According to r²SCAN, yttrium disilicide (YSi2) in No. 191 has a ΔHf of -0.56 eV per atom.
At the r²SCAN level, Ir5CuAl4 in No. 123 (ε_biax = -0.5% in the (001) plane) shows a theoretical energy band gap of 0.00 eV.
According to r²SCAN, Y2Hf3N4 in No. 164 has a ΔHf of -1.77 eV per atom.
At the SevenNet-0 (machine-learned potential) level, Ru9Rh in No. 187 shows a lowest zone-center optical phonon frequency (negative if imaginary) of 24.66 cm⁻¹.